- Q³ α-cristobalite SiO₂(101) surface (4.9 SiOH nm⁻²), band of the antisymmetric Mo-Cl stretch of Cl bonded to Mo (the lower in wavenumber of 2 such; one mode per cell) at the reacting site after the step O-MoCl4* + SiH4 → O-MoHCl3* + SiH3Cl (earlier: MoCl5 binds at O-H and loses Cl as HCl), slab model with a cell area of 1.6 nm²: GGA-PBEsol (remark: not checked against measurements; the product may have lower forms; less sure, as it couples to atoms that were held) absolute IR intensity A per cell (E-field perpendicular to the surface) 0.0 km/mol